amorphous SiO2 surface with an OH density of 4.1 nm⁻², reaction O-H* + HfI4 → O-HfI3* + HI, surface cell area 1.45 nm², p = 10 Pa | transition-state theory on r2SCAN+rVV10 (remark: not checked against measurements; one patch of a glass that a learned potential made; the slab has a lower form) | Ea,des of the gaseous product at 250 °C (Arrhenius) 0.24 eV | log10(ν_des / s⁻¹) of the gaseous product at 250 °C 15.2 | lg(k_des/s⁻¹) for gaseous product desorption, T = 250 °C 12.8